Simulation summary

monoclinic HfO₂, Nb_Hf–N_O complex, charge -1, spin 1/2, on the O site with 4 Hf at a mean 2.20 Å, about C1 symmetry, nucleus: Hf with 7 O at 2.05 to 2.25 Å, 3.44 Å from the atom with the most spin by DFT-HSE06 → integrated spin magnetization in the atom's Voronoi volume 0.004 electrons, integrated d spin density inside the atomic PAW sphere 0.003 electrons
reaction SiH2I2* → SiHI2* + H* on Si-terminated tetragonal MoSi2(112) precovered with 3.6 (Cp) per nm², 1.65 nm² cell by RPBE//rev-vdW-DF2 (remark: the layer rearranges into a higher form than its reference, and a lower one may exist; the search may have missed a lower arrangement of the layer; the barrier may be too low, as DFT didn't follow the whole path; the reactant is unbound in this method, so this means little) → forward activation barrier from the adsorbed reactant 2.06 eV